Calculated properties

La3Co2B2N3 (space group I4/mmm, no. 139); DFT (r2SCAN); plasma frequency 2.41 eV; rms Fermi velocity 3.62 ×10⁵ m/s; resistivity times mean free path 32.8 ×10⁻¹⁶ Ω m²; lowest plasma frequency 1.96 eV; highest plasma frequency 2.61 eV; resistivity times mean free path along best axis 26.7 ×10⁻¹⁶ Ω m²
Sr3MgRh3 (space group Cmcm, no. 63); DFT (r2SCAN); colour CIELAB (L*) 76; colour CIELAB (a*) -1; colour CIELAB (b*) 4; colour CIELAB (C*) 4
SrMgNiZn2 (space group Imm2, no. 44); DFT (r2SCAN); mean Bader basin volume (Sr) 19.3 Å³; mean Bader basin volume (Mg) 8.1 Å³; mean Bader basin volume (Ni) 24.7 Å³; mean Bader basin volume (Zn) 24.7 Å³
AmAt2·2H2O (space group C2/c, no. 15); DFT (r2SCAN); electron density of states mass 0.12 m_e; effective density of conduction states at 300 K 1.1e+18 per cm³; distance to the next conduction band of its spin 1.31 eV; distance to the conduction bottom of the other spin 0.44 eV; hole density of states mass 18 m_e; effective density of valence states at 300 K 2e+21 per cm³
CeNbO4 (space group I41/a); r2SCAN+U (remark: elastically unstable); density 5.94 g/cm³
YPd4Al3 (space group R-3m, no. 166); DFT (r2SCAN); electrons per atom (filled shells, Y 4d) 1.9; band centre from the Fermi level (filled shells, Y 4d) -2.16 eV; electrons per atom (filled shells, Pd 4d) 9.3; band centre from the Fermi level (filled shells, Pd 4d) -3.87 eV; electrons per atom (filled shells, Al 3p) 2.2; band centre from the Fermi level (filled shells, Al 3p) -3.73 eV
Y5Ru4Rh (space group P4/mmm, no. 123); DFT (r2SCAN); mean Bader basin volume (Y) 14.4 Å³; mean Bader basin volume (Ru) 24.8 Å³; mean Bader basin volume (Rh) 24.8 Å³
K2HgTiS4 (space group I-4, no. 82); r2SCAN+rVV10; field gradient Vzz (Ti) 3.06 ×10²¹ V/m²; field gradient's asymmetry (Ti) 0.00; quadrupole coupling size (Ti) 18.3 MHz; highest NQR line (Ti) 3.92 MHz; field gradient Vzz (S) 6.94 ×10²¹ V/m²; field gradient's asymmetry (S) 0.29
NiIrSbO6 (space group P42nm, no. 102); r2SCAN+U; largest spin moment within a sphere 1.67 μB; best other order less best altermagnet -28 meV per magnetic atom
K2SnSi6O15 (space group P-1); DFT (r2SCAN); electrons per atom (filled shells, K 3p) 6.0; band centre from the valence band top (filled shells, K 3p) -11.09 eV; electrons per atom (filled shells, Sn 5s) 0.6; band centre from the valence band top (filled shells, Sn 5s) -6.78 eV; electrons per atom (filled shells, Sn 5p) 0.9; band centre from the valence band top (filled shells, Sn 5p) -4.17 eV
Ti6RhGa (space group Amm2, no. 38); DFT (r2SCAN); plasma frequency 1.45 eV; rms Fermi velocity 1.35 ×10⁵ m/s; resistivity times mean free path 34.3 ×10⁻¹⁶ Ω m²; lowest plasma frequency 1.19 eV; highest plasma frequency 1.69 eV; resistivity times mean free path along best axis 25.0 ×10⁻¹⁶ Ω m²
RbScCr2O8 (space group P-3m1, no. 164); DFT (r2SCAN); electron density of states mass 3.1 m_e; effective density of conduction states at 300 K 1.3e+20 per cm³; distance to the next conduction band 0.00 eV; hole mass 2.9 m_e; hole density of states mass 4.7 m_e; effective density of valence states at 300 K 2.6e+20 per cm³
V2W3Al (space group C2/m, no. 12); DFT (r2SCAN); volume 14.9 Å³/atom
Pd8AgSi2 (space group Immm, no. 71); DFT (r2SCAN); absorption of a small sphere in water (400 to 700 nm) 19 μm²/μm³; absorption of a small sphere in water (700 to 1350 nm) 4.3 μm²/μm³
Ca2ScAlO (space group P4/mmm, no. 123); DFT (r2SCAN); field gradient Vzz (O) 2.31 ×10²¹ V/m²; field gradient's asymmetry (O) 0.00; quadrupole coupling size (O) 1.43 MHz; highest NQR line (O) 0.429 MHz
MnPd6Pt (space group Fm-3m); DFT (r2SCAN); shear modulus 64.8 GPa; Young's modulus 174 GPa; Poisson ratio 0.34; density 12.3 g/cm³; hydrostatic bulk modulus 187 GPa; universal anisotropy index 0.79